DFT-LDA gives a neutral missing N atom (VN) (site 4 of 5) in monoclinic AsGa5InN5 (Cm, No. 8) (supercell size: 36 atoms) an electronic DOS in a window of about ±0.4 eV centered on the Fermi energy of 0.115 states/eV per atom.
SevenNet-0 (machine-learned potential) gives a (110)-oriented surface of tetragonal Au4HfMn (P4/mmm, No. 123) (9.8 Å slab) a surface formation energy of 0.84 J/m^2.
optPBE-vdW gives a Co-for-Be substitution (CoBe) in zinc-blende beryllium sulphide (F-43m, No. 216) (substituted fraction x = 1/27) a substitution energy of 2.38 eV.
HISS+SOC predicts that a (100)-oriented surface of tetragonal Al5P4Sb (I-4, No. 82) (4.4 Å slab) has a calculated min. direct gap of 0.925 eV.
DFT (PBEsol) predicts that Hf substituting for Ti in Ti2Co3Ni (R-3m) (1 in 8) (remark: doubtful: the cells may be in different spin or electronic states, so their differences needn't come from the stated change) has an electronic DOS in a window of about ±0.4 eV centered on the Fermi energy of 1.327 states/eV per atom.
HSE06 hybrid DFT predicts that rhombohedral PbS2Sn (R-3m, No. 166) has a calculated maximum bandgap in the neighbourhood of the Fermi energy of 0.257 eV and a calculated occupied-unoccupied gap of 0.257 eV. In experiments on PbS2Sn (Pnma), the optical gap is 1.05 eV.
PET-OMat-S (machine-learned potential) predicts that a (010)-oriented surface of monoclinic BiS2Sc (C2/c, No. 15) (3.6 Å slab) has a surface formation energy of 0.44 J/m^2.
vdW-DF2 gives a (100)-oriented surface of monoclinic IrV9 (C2/m, No. 12) (18.0 Å slab) (remark: doubtful: it includes the strain energy of another functional's geometry) a surface formation energy of 2.90 J/m^2.
HSE06 hybrid DFT gives tetragonal Cu2GaIn (P4/mmm, No. 123) an electronic DOS in a window of about ±0.4 eV centered on the Fermi energy of 0.268 states/eV per atom.
r2SCAN meta-GGA predicts that an Au-for-Ag substitution (AuAg) in rhombohedral Ag2Ba3 (R-3, No. 148) (substituted fraction x = 1/12) has an electronic DOS in a window of about ±0.4 eV centered on the Fermi energy of 0.983 states/eV per atom.
r²SCAN+SOC predicts that a neutral missing B atom (VB) in trigonal B6TaTi2 (P-31m, No. 162) (supercell size: 27 atoms) has an electronic DOS in a window of about ±0.4 eV centered on the Fermi energy of 0.149 states/eV per atom.
r2SCAN meta-GGA gives Sc substituting for Ba (site 3 of 3) in Ba5Nb4O15 (P-3m1) (1 in 5) a substitution energy of 0.66 eV.
DFT (PBEsol) gives a neutral As-on-Ni antisite defect (AsNi) in tetragonal AsCaNi2Si (I4mm, No. 107) (relative to the pure elements, supercell of 25 atoms) an energy of formation of 1.90 eV.
r2SCAN meta-GGA predicts that monoclinic GeNiRuSi (P21, No. 4) has a minimum interatomic distance of 2.355 Å.
DFT (PBEsol) predicts that Rb2N3I (P4/mbm) has a calculated min. direct gap of 4.094 eV.
r²SCAN+D3(BJ) predicts that tetragonal germanium carbide (P42/mnm, No. 136) has a cell volume per atom of 12.5 Å³/atom.